Calculations on an O atom (bonded to 2 In and 2 Zn; 3.18 Å from the defect) at an O vacancy holding one H (charge -1; as H on metal; the missing O was bonded to 1 In and 2 Zn; nearest metals Zn at 1.7 Å, In at 1.9 Å, Zn at 2.0 Å, Zn at 3.1 Å and Zn at 3.4 Å) in In-Zn-O in the amorphous phase (In:Zn at. ratio 1:1) with LAK on r2SCAN geometries (remark: such values missed their lab check; a learned potential made the glass; it may ionize in a larger cell; metals trap two of the electrons, and in HSE06 such forms are almost never as stable as charge +1) yield a ¹⁷O QCC (C_Q) of 2.39 MHz.
Calculations on Ga on As's site next to S on As's site in zinc-blende GaAs (space group F-43m) (charge +1, spin 1, about Cs symmetry, nucleus: Ga with 3 As at 2.44 to 2.47 Å and 1 Ga at 2.52 Å, 2.52 Å from the atom with the most spin) with DFT-HSE06 (remark: the ground state is unsure; the isotropic part lacks core polarization) yield a ⁶⁹Ga isotropic hyperfine coupling of 122 MHz and a dipolar hyperfine coupling T(⁶⁹Ga) (A∥ = A_iso + 2T) of 24.9 MHz.
With DFT-r2SCAN, we obtain for an O atom (bonded to 4 In; 2.74 Å from the defect) at interstitial H (charge -1; as H on metal; nearest metals In at 1.9 Å, In at 2.0 Å, Zn at 2.7 Å, In at 2.9 Å and In at 3.5 Å) in In-Zn-O in the amorphous phase (In:Zn at. ratio 5:1) (remark: such values missed their lab check; a learned potential made the glass; usually not the lowest form at this charge; includes a lasting rearrangement of the glass) a ¹⁷O QCC (C_Q) of -1.32 MHz and a quadrupolar asymmetry parameter ηQ of 0.87.
Calculations on a C atom (in C4H13N2OSn; bonded to 3 H and N; one of 4 alike) of the adsorbed product of the step O-Sn(NMe2)3* + H2O → O-Sn(NMe2)2(OH)* + HNMe2 (earlier: Sn(NMe2)4 binds at O-H and loses NMe2 as HNMe2) on hydroxyl-covered β-Ga2O3(010) slab with 5.8 terminal and 5.8 bridging OH per nm² of surface (adsorbate coverage of 0.73 per nm²) with HSE06 ΔSCF on r2SCAN+rVV10 geometries (remark: not checked against measurements; the product may have lower forms) yield a ΔEB(C 1s) vs. gas-phase Sn[N(CH3)2]4 (C bonded to 3 H and N) of -0.08 eV.
With HISS, we obtain for an O vacancy with added NH near the interface of amorphous HfO2 on amorphous SiO2 (in the amorphous HfO2, 1.2 Å away from interface 1) (remark: one site in one model; a nearby site is lower; a lower state of another sort isn't counted; a lower structure may be missing; not checked against measurements) a passivation energy E_pass with N2 and H2 molecules as atom reservoirs, negative for exothermic, at mid-gap EF of amorphous HfO2 of -1.30 eV and a NH3 passivation energy with H2 as by-product, negative when exothermic, Fermi level mid-gap in amorphous HfO2 of -0.07 eV.
Calculations on the H_i-In_Zn associate in ZnO (μ_tot(q = +1) = 1 μB, μ_tot(q = 0) = 0 μB, q = +1 in a metastable atomic configuration) with HISS + one-dimensional multiphonon theory with HSE06 coupling (remark: one charge is never the lowest (negative U); the pair isn't bound at some charges; near or past the s-wave limit, so it only shows fast capture; such values missed their lab check badly, and real capture can be far faster) yield a σn(T = 300 K) for direct multiphonon capture of an electron at a defect of charge +1 of 7.9e-13 cm².
Calculations on the reaction Al(CH3)2* → Al(CH3)* + CH3* on Al-terminated D023-ZrAl3(110) with harmonic transition-state theory on RPBE//rev-vdW-DF2 yield a 200 °C forward rate constant, log10(k/s⁻¹) of 12.7, a 300 °C forward rate constant, log10(k/s⁻¹) of 12.7, a 400 °C forward rate constant, log10(k/s⁻¹) of 12.7 and a base-10 logarithm of the per-site reverse rate constant in s⁻¹ at 300 °C and unit coverages of 9.8.
Calculations on the N_i-N_i associate in 4H-SiC (lowest-energy configuration for each charge state) with DFT-r2SCAN (remark: not checked against measurements) yield a (-2/0) level relative to the valence band maximum of 2.29 eV, a rate of change with pressure of ET − EV for the (0/-2) level of 2 meV/GPa and a d(EC − ET)/dp, 0/-2 level of 0 meV/GPa.
With DFT-r2SCAN, we obtain for Be on In's site in bixbyite In2O3 (space group Ia-3) (charge -1, C1 symmetry, local vibrational mode: the highest of 3 found about its light atoms, mainly a stretch of O-Be) (remark: its lab check passed, but had no case like this) a harmonic wavenumber shift Δν for ¹⁸O-for-¹⁶O substitution at one oxygen atom 1.60 Å from the defect's beryllium of -7.8 cm-1.
Calculations on the reaction SiH3I* → SiH2I* + H* on Si-terminated HfSi(210) (axes b < c < a) with rev-vdW-DF2 (remark: this method missed its lab check; the barrier may be far too high, as the path may not begin at the reactant's lowest pose; it probably has a faster way to split) yield an activation energy from the adsorbed reactant of 0.48 eV and an ETS − E(gas-phase reactant) of -1.49 eV.
Calculations on the point defect Ta_i in sapphire (Al2O3) (μ_tot(q = +3) = 0 μB, μ_tot(q = +2) = 1 μB, q = +2 in a metastable atomic configuration) with DFT-r2SCAN (remark: one charge is never the lowest (negative U); it has rearranged away from the named sites; such barriers missed their lab check, and real ones can be far lower) yield a Marcus activation energy for electron capture by the defect in charge state +3 of 0.38 eV.
With RPBE//rev-vdW-DF2, we obtain for the surface reaction N2H4* → NH2NH* + H* on the (110) face of molybdenum with 1.1 preadsorbed C6H5CH3 per nm² (simulation cell of 1.75 nm² in the surface plane) (remark: any barrier to entering the layer is left out) an ETS − E(gas-phase reactant) of -0.11 eV.
Calculations on gaseous GaMe(NMe2) (name: (dimethylamido)(methyl)gallium) with binary-encounter-Bethe (BEB) theory on G0W0 levels//ωB97X-D3(BJ) (remark: not checked against measurements) yield an electron energy at the ionization cross section maximum of 72 eV.
Calculations on the point defect Co_Li in ferroelectric LiTaO3 (space group R3c) with DFT-HSE06 (remark: less sure for a partly filled d or f shell; the host's gap is unsure; this method missed its lab check) yield a (+2/+3) level relative to the valence band maximum of 0.95 eV, a (+2/+3) level's depth below the conduction band minimum of 4.48 eV, a (+1/+2) level relative to the valence band maximum of 1.91 eV, a (+1/+2) level's depth below the conduction band minimum of 3.52 eV, a (0/+1) level relative to the valence band maximum of 4.60 eV and a (0/+1) level's depth below the conduction band minimum of 0.83 eV.
With r2SCAN-D4//ωB97X-D3(BJ), we obtain for the gas-phase reaction Ru(dmpd)2 + Si(OH)(NH2)3 → Ru(OSi(NH2)3)(dmpd) + Hdmpd (second reactant: a molecular model of a silanol on nitride; surface modeled: silicon nitride; Hdmpd: 2,4-dimethyl-1,3-pentadiene, dmpd: 2,4-dimethylpentadienyl) (remark: not checked against measurements; the new group bends back onto the metal, which a surface may not allow) an enthalpy of reaction at 298 K of 81.2 kJ/mol.
Calculations on vacancy-compensated Si-doped Al0.75Sc0.25N in the layered hexagonal phase, kept flat, with 6.25% Si and 2.08% vacancies per cation site (epitaxially strained to the (0001) plane of the wurtzite phase at 0% biaxial strain, single Al32Sc12Si3N48 SQS) with r2SCAN+rVV10 yield an effective coordination number of Al of 3.5, an average bond length lav of Al of 1.850 Å, an effective coordination number of Sc of 4.3, an average bond length lav of Sc of 2.038 Å, an effective coordination number of Si of 3.3 and an average bond length lav of Si of 1.703 Å.
With DFT-HSE06, we obtain for Sc on Mg's site next to Sc on Mg's site in MgO (space group Fm-3m) (in its lowest form at each charge) (remark: not checked against measurements) a defect relaxation volume for q = 0 of 10.8 Å³.
Calculations on ZnO (P63mc) with V on 6.25% of the Zn sites (2.6×10²¹ cm⁻³) (periodic array of neutral dopants, at the undoped r2SCAN lattice, no spin-orbit coupling) with TASK on r2SCAN geometries (remark: not checked against measurements) yield a calculated host bandgap before doping of 2.068 eV.
With r2SCAN+rVV10, we obtain for the band of the skeletal bend at Si bonded to Cl, two O and Si (mixed with the symmetric Si-Cl stretch of Cl bonded to Si; one mode per cell) at the reacting site after the step O-Si(SiCl3)Cl2* + H2O → O-Si(SiCl3)Cl(OH)* + HCl (earlier: Si2Cl6 binds at O-H and loses Cl as HCl; SiCl3 = trichlorosilyl) on amorphous InGaZnO4 with 6.9 OH per nm² (1.2 nm² cell) (remark: one small patch, and a learned potential made the glass; the product may have lower forms) a share of the assigned vibration in the band of 37 %.
Calculations on a Zn atom (bonded to 4 O; to 5 O without the defect; 2.53 Å from the defect) at an O vacancy (charge +2; the missing O was bonded to 1 Ga and 3 Zn; nearest metals Zn at 2.3 Å, Zn at 2.5 Å, Zn at 2.6 Å, Ga at 2.8 Å and Zn at 3.2 Å) in amorphous mixed oxide of indium, gallium and zinc in the atomic proportions 1:3:6 with HSE06 on r2SCAN geometries (remark: such values missed their lab check; a learned potential made the glass; includes a lasting rearrangement of the glass) yield a C_Q(⁶⁷Zn) of -15.5 MHz.
With PBEsol on HSE06 geometries, we obtain for the point defect Ni_Ge in rutile GeO2 (charge -2, spin 1, about D2h symmetry, nucleus: O with 2 Ge at 1.81 Å and 1 Ni at 1.99 Å, 1.99 Å from the atom with the most spin, mean of 4 alike) (remark: the sign means little, as η is near 1) a quadrupolar coupling constant χ of oxygen-17 of -6.76 MHz.
With ωB97M-V/SMD//B3LYP-D4 with no outer waters, we obtain for the aqueous conversion of [Mn(C3H4N2)2(H2O)5]²⁺ (pentagonal bipyramidal, sextet, ligand bound by 2 ring N, protonated at ring N ×2) to [Mn(C3H4N2)2(H2O)4]²⁺ (octahedral, sextet, ligand bound by 2 ring N, protonated at ring N ×2) (balanced by liquid water; ligand, in any protonation state: pyrazole) (remark: not checked against measurements) a standard-state Gibbs free energy change (25 °C) of -21.0 kJ/mol.
Calculations on the recoil ejection of SiO3 from the surface of β-Si3N4(10-10) surface, modified from bare by replacing 2 N with 3 O (6.0 nm⁻²) (single trajectory, E_recoil = 29.67 eV, whole-group kick of SiO3 (shared ligands counted) outward along the normal, 1 Si-O + 3 O-Si anchoring bonds, Si depth 2.42 Å below the highest atom, 1.32 nm² cell at 0 K) with r2SCAN molecular dynamics yield a ΔPE at 6.35 fs of 4.00 eV, a ΔPE at 13.17 fs of 8.84 eV, a ΔPE at 20.13 fs of 11.92 eV, a ΔPE at 29.11 fs of 14.39 eV, a ΔPE at 39.53 fs of 17.77 eV and a ΔPE at 53.08 fs of 21.57 eV.
With rev-vdW-DF2, we obtain for the step HCl* → Cl* + H* on the Si-terminated TaSi2(10-12) surface with a Cl precoverage of 9.2 nm⁻² (simulation cell of 1.53 nm² in the surface plane) (remark: this method missed its lab check on clean surfaces' barriers; the layer has a lower arrangement that the search missed; the surface itself rearranges; the layer rearranges into a higher form than its reference, and a lower one may exist; may include a further rebuilding of the surface; the layer is metastable) an ETS − E(gas-phase reactant) of 1.04 eV and an ETS(covered) − ETS(clean), both relative to the gas phase of 1.19 eV.
Calculations on the abstraction reaction IrCl3 + SiCl3 → IrCl2 + SiCl4 in the gas phase with ωB97X-D3(BJ) yield a reacting Ir-Cl bond length in reactant 1 of 2.18 Å, a Mayer bond order in reactant 1 of the Ir–Cl bond involved in the reaction of 1.14 and a q_Hirshfeld(Ir) in the first reactant of 0.28 e.
With DFT-r2SCAN, we obtain for an O atom (bonded to 3 Ga; 2.92 Å from the defect) at interstitial H (charge -1; as a hydroxyl; nearest metals Ga at 2.5 Å, Ga at 2.5 Å, Ga at 2.5 Å, Zn at 2.6 Å and Ga at 3.2 Å) in Ga-Zn-O in the amorphous phase (Ga:Zn at. ratio 5:1) (remark: such values missed their lab check; a learned potential made the glass; metals trap two of the electrons) a ¹⁷O QCC (C_Q) of 5.07 MHz and a quadrupolar asymmetry parameter ηQ of 0.85.
With harmonic transition-state theory on rev-vdW-DF2, we obtain for the loss of one O atom from adsorbed HCOOH to the Rh(111) surface, leaving CHOH* and O*, at a fluorine precoverage of 9.9 atoms per nm² (simulation cell of 1.01 nm² in the surface plane) (remark: this method missed its lab check on clean surfaces' barriers; the barrier may be too high, as the path starts above the reactants' lowest state; only an estimate, as no saddle converged) a 200 °C forward rate constant, log10(k/s⁻¹) of -15.3, a 300 °C forward rate constant, log10(k/s⁻¹) of -10.4, a 400 °C forward rate constant, log10(k/s⁻¹) of -7.0, a base-10 logarithm of the per-site reverse rate constant in s⁻¹ at 300 °C and unit coverages of -2.2 and a log₁₀ of the reaction probability per gas-surface collision at 300 °C, without blocking by the layer of -15.5.
Calculations on Si(SiH3)3-Cl + OH⁻ (Si-Cl cleavage in water, cluster model of halogen-etched Si) (without additional explicit water molecules, etchant 1 mol L⁻¹, direct path (no adduct)) with B3LYP-D4/C-PCM (remark: this method missed its lab check; rough, as its top isn't a saddle; with so few waters the barrier may be far off) yield a rise in G at 25 °C evaluated between the same two points as the ωB97M-V barrier of 22.5 kJ/mol.
Calculations on an ordered monolayer of the thiol C11H25NS (R-SH → RS* + H*, R = 11-aminoundecyl, H* on a surface anion) on TiO2(101) (anatase, clean surface) (coverage 5.17 molecules nm⁻², 2 per surface cell) with rev-vdW-DF2 (remark: protons moved, so the layer isn't quite the equation's product) yield a n(gauche) for the tail bonds of 0 per cell, a mean number of adsorbate–substrate bonds of 1 per molecule and an average distance from the adsorbate's S to the surface Ti atoms it is bonded to of 2.60 Å.
With RPBE//r2SCAN+rVV10, we obtain for the reaction Zn* + 2 F* + 2 PMe3(g) → ZnF2(PMe3)2(g) at the added Zn atom (originally bonded to 5 F) on (110) surface of ZnF2 with one extra ZnF2 unit (lateral cell area of 1.65 nm²) (remark: not checked against measurements) a net reaction energy per atom removed of -0.47 eV.
With HSE06+D3(BJ), we obtain for V_O near the a-HfO2/1L-WS2 interface (at a depth of 3.0 Å in amorphous HfO2 from interface 2, 4-fold coordinated by Hf) (remark: one site in one model; one charge is only metastable; a nearby site is lower; a lower state of another sort isn't counted; a lower structure may be missing; this method missed its lab check) a (+2/+1) charge transition level above the VBM of monolayer WS2 of 2.24 eV, a (+2/+1) transition level below the conduction band minimum of monolayer WS2 of -0.17 eV, a thermodynamic charge-state transition energy (+2/+1) measured from the valence band top of amorphous HfO2 of 3.56 eV and a CTL (+2/+1) depth below the a-HfO2 CBM of 1.99 eV.
With HSE06 on r2SCAN+rVV10 geometries, we obtain for halite-structured Al0.67Sc0.33N with a cation-site Hf occupancy of 8.33% and an anion-site C occupancy of 8.33% (zero stress, one Al28Sc16Hf4C4N44 special quasirandom structure (SQS)) (remark: the same calculation in r2SCAN+rVV10 missed its lab check) a ΔE vs. wurtzite (B4) of 90.0 meV per formula unit.